Calculated properties

1. VSn2S3Se3 in R3: DFT (LDA) DOS within ~0.2 eV of EF 0.309 states/eV per atom
2. orthorhombic W5Ta in No. 65, -1.2% axial strain in the [001] direction: HISS DOS within ~0.2 eV of EF 0.212 states/eV per atom, strain-induced change in total energy 2.838 meV atom⁻¹, applied uniaxial stress (σ > 0 for tension) -4.787 GPa
3. triclinic Ga4Se7S in No. 1: DFT-r2SCAN max. Γ phonon freq. (computed cell) 390.7 cm⁻¹, alloy formation enthalpy from the P1 parent compounds GaSe2 and GaS2 -3.890 meV atom⁻¹
4. Hf2Nb2CN in Cmmm: DFT-PBEsol (remark: without LO-TO splitting) ω_max(Γ) 669 cm⁻¹